With G0W0@ωB97X-D3(BJ)//ωB97X-D3(BJ), we obtain for gaseous SiH3(dmae) (name: (2-dimethylaminoethoxy)silane) (remark: not checked against measurements) a binding energy of occupied level 16 (counted from the highest, with levels of like energy grouped) of 21.6 eV, a binding energy of occupied level 17 (counted from the highest, with levels of like energy grouped) of 23.3 eV, a binding energy of occupied level 18 (counted from the highest, with levels of like energy grouped) of 24.2 eV, a binding energy of occupied level 19 (counted from the highest, with levels of like energy grouped) of 29.0 eV and a binding energy of occupied level 20 (counted from the highest, with levels of like energy grouped) of 31.0 eV.